First-principles data

formula; space group; theory; result
MoRu3P2; Pmc21; r2SCAN; "mean Bader charge on molybdenum atoms 0.91 e; mean Bader charge on ruthenium atoms -0.06 e; mean Bader charge on phosphorus atoms -0.37 e"
K3SbO3; P213; r2SCAN; "mean Bader charge on potassium atoms 0.83 e; mean Bader charge on antimony atoms 1.62 e; mean Bader charge on oxygen atoms -1.37 e"
HfP2; P4/nmm; r2SCAN; "mean Bader charge on hafnium atoms 1.85 e; mean Bader charge on phosphorus atoms -0.93 e"
Zn3GaB6PO12; R3m; r2SCAN; "mean Bader charge on zinc atoms 1.15 e; mean Bader charge on gallium atoms 1.64 e; mean Bader charge on boron atoms 2.45 e; mean Bader charge on phosphorus atoms -0.89 e; mean Bader charge on oxygen atoms -1.57 e"
AuGeSi; Amm2; r2SCAN; "mean Bader charge on gold atoms -0.72 e; mean Bader charge on germanium atoms -0.02 e; mean Bader charge on silicon atoms 0.74 e"
Mn(HSO4)2; P21/c; r2SCAN+U; "mean Bader charge on manganese atoms 1.67 e; mean Bader charge on hydrogen atoms 0.66 e; mean Bader charge on sulfur atoms 4.08 e; mean Bader charge on oxygen atoms -1.39 e"
Cr2OSe; P21/m; r2SCAN; "mean Bader charge on chromium atoms 1.26 e; mean Bader charge on oxygen atoms -1.35 e; mean Bader charge on selenium atoms -1.17 e"
ThCr2Ge2; I4/mmm; r2SCAN; "mean Bader charge on thorium atoms 1.68 e; mean Bader charge on chromium atoms 0.45 e; mean Bader charge on germanium atoms -1.29 e"
NaCa2RhO4; Cmmm; r2SCAN; "mean Bader charge on sodium atoms 0.86 e; mean Bader charge on calcium atoms 1.53 e; mean Bader charge on rhodium atoms 1.21 e; mean Bader charge on oxygen atoms -1.28 e"
Sc4C2ON; I-4m2; r2SCAN; "mean Bader charge on scandium atoms 1.80 e; mean Bader charge on carbon atoms -1.95 e; mean Bader charge on oxygen atoms -1.47 e; mean Bader charge on nitrogen atoms -1.85 e"
Hf2TiNiIr2Al3; Amm2; r2SCAN; "mean Bader charge on hafnium atoms 1.63 e; mean Bader charge on titanium atoms 1.48 e; mean Bader charge on nickel atoms -3.06 e; mean Bader charge on iridium atoms -2.98 e; mean Bader charge on aluminum atoms 1.42 e"
Na2Rh2GeO6; C2/m; r2SCAN; "mean Bader charge on sodium atoms 0.88 e; mean Bader charge on rhodium atoms 1.31 e; mean Bader charge on germanium atoms 2.39 e; mean Bader charge on oxygen atoms -1.13 e"